Calculations on cubic Ru₂CoSi [#216] (on the lattice of Fe2CoSi) with DFT-PBEsol yield a DOS near EF (about ±0.2 eV) of 1.166 states/eV per atom, an average Fermi velocity of 2.203 10⁵ m/s, a spin polarization P close to the Fermi level of -39.04 %, a second-order elastic constant C11 of 370.4 GPa, a second-order elastic constant C12 of 605.4 GPa and a second-order elastic constant C44 of 81.12 GPa.
Calculations on monoclinic NiTlS [#12] with OFR2 (remark: doubtful: the average over energy may be far from the value at the Fermi level itself, and can even change the other way) yield a DOS near EF (about ±0.2 eV) of 0.408 states/eV per atom.
Calculations on Cr2B3 [Cmcm] (+1.2% shear strain between [100] and [001]) with OFR2 yield a DOS near EF (about ±0.2 eV) of 0.625 states/eV per atom.
Calculations on cubic Na₂LaRuO₆ [#225] with DFT-PBEsol yield a DOS near EF (about ±0.2 eV) of 0.391 states/eV per atom.
Calculations on monoclinic MoTiSSe₃ [#6] (on the lattice of HfTiSSe3) with rev-vdW-DF2 yield a DOS near EF (about ±0.2 eV) of 0.773 states/eV per atom, a spin polarization P close to the Fermi level of -1.38 % and a maximum local spin moment of 0.404 μ_B.
Calculations on cubic YRuZn₄ [#216] with HISS+SOC yield a DOS near EF (about ±0.2 eV) of 0.269 states/eV per atom.
Calculations on Nb [Im-3m] with TM yield a DOS near EF (about ±0.2 eV) of 1.528 states/eV per atom and an average Fermi velocity of 5.560 10⁵ m/s.
Calculations on monoclinic WMo₃ [#10] (+0.75% uniaxial strain along [001]) with DFT-r2SCAN yield a DOS near EF (about ±0.2 eV) of 0.529 states/eV per atom, an average Fermi velocity of 7.537 10⁵ m/s, a ΔE vs. the undeformed cell of 0.930 meV per atom and a uniaxial tensile stress (negative in compression) of 2.637 GPa.